## 4H-SiC [P63mc], Ir on Si's site, on the hexagonal site of Si, net spin 1 μB at charge 0 and 2 μB at charge -1
DD-r2SCAN results
remark: such barriers missed their lab check, and real ones can be far lower
Marcus barrier for electron capture in charge state 0: 0.47 eV

## β-Ga2O3, Cr substitutional on Ga (Cr_Ga), at the Ga site with 4 O neighbors (average distance 1.84 Å), spin moment 0 μB in the +3 charge state and 1 μB in the +2 charge state
r2SCAN results
remark: a lower electronic state was found; one charge would lose its carrier to a band; such barriers missed their lab check, and real ones can be far lower
Marcus barrier for electron capture in charge state +3: 1.18 eV

## wurtzite GaN [P63mc], Na on Ga's site, net spin 2 μB at charge 0 and 1 μB at charge -1
r2SCAN results
remark: such barriers missed their lab check, and real ones can be far lower
activation barrier for capture of a hole at charge -1, Marcus model: 0.05 eV

## cubic In2O3, Ga substitutional on In (Ga_In), at the In site with 6 O neighbors (average distance 2.18 Å), spin moment 1 μB in the +1 charge state and 0 μB in the 0 charge state
HISS results
remark: from an extrapolated curve; such barriers missed their lab check, and real ones can be far lower
Marcus barrier for electron capture in charge state +1: 0.42 eV